Calculated properties

Crystal	Symmetry	Method	Result
Ir₂InGa₂	P4/mbm, no. 127	r²SCAN	average Bader charge of Ir -1.04 e; average Bader charge of In 0.64 e; average Bader charge of Ga 0.72 e
K2LiCu2Cl6	C2/m	r2SCAN+U+rVV10	average Bader charge of K 0.88 e; average Bader charge of Li 0.92 e; average Bader charge of Cu 0.74 e; average Bader charge of Cl -0.69 e
Hf₈RhCu₃	P4/mmm, no. 123	r²SCAN	average Bader charge of Rh -1.65 e; average Bader charge of Cu -1.20 e
MoZn₁₃	C2/m, no. 12	r²SCAN	average Bader charge of Mo -0.01 e; average Bader charge of Zn 0.00 e
V₂Pd₉Sb	P4/mmm, no. 123	r²SCAN	average Bader charge of V 1.27 e; average Bader charge of Pd -0.35 e; average Bader charge of Sb 0.63 e
Zr3CTe3	P21/m	r²SCAN	average Bader charge of Zr 1.69 e; average Bader charge of C -2.25 e; average Bader charge of Te -0.94 e
Ba₂CaTe₂	P4/mbm, no. 127	r2SCAN+rVV10	average Bader charge of Ba 1.21 e; average Bader charge of Ca 0.59 e; average Bader charge of Te -1.51 e
RaSr₂Mn₂Si₄O₁₄	C2, no. 5	r2SCAN+U	average Bader charge of Ra 1.69 e; average Bader charge of Sr 1.67 e; average Bader charge of Mn 1.85 e; average Bader charge of Si 3.31 e; average Bader charge of O -1.57 e
Mg₆IrPt₂	P3̄m1, no. 164	r²SCAN	average Bader charge of Mg 1.53 e; average Bader charge of Ir -2.30 e; average Bader charge of Pt -3.45 e
HfTiNbAu	P4mm	r²SCAN	average Bader charge of Hf 1.05 e; average Bader charge of Ti 1.02 e; average Bader charge of Nb -0.51 e; average Bader charge of Au -1.56 e
Y₃BiSe₆	Cmc2₁, no. 36	r2SCAN+rVV10	average Bader charge of Y 1.97 e; average Bader charge of Bi 1.10 e; average Bader charge of Se -1.17 e
SrPtH₃	C2/c, no. 15	r²SCAN	average Bader charge of Sr 1.53 e; average Bader charge of Pt -0.41 e; average Bader charge of H -0.38 e
ordered Mg₀.₇₅Hg₀.₂₅S	Pmn2₁, no. 31	r²SCAN	average Bader charge of Mg 1.68 e; average Bader charge of Hg 0.60 e; average Bader charge of S -1.41 e
Mg2AgN	Cmcm	r²SCAN	average Bader charge of Mg 1.65 e; average Bader charge of Ag -0.87 e; average Bader charge of N -2.43 e
C₇H₆N₆O₂	P1̄, no. 2	r2SCAN+rVV10	average Bader charge of C 0.33 e; average Bader charge of H 0.25 e; average Bader charge of O -0.50 e; average Bader charge of N -0.47 e
La₆InSe₅	C2/m, no. 12	r2SCAN+rVV10	average Bader charge of La 1.53 e; average Bader charge of In -1.77 e; average Bader charge of Se -1.49 e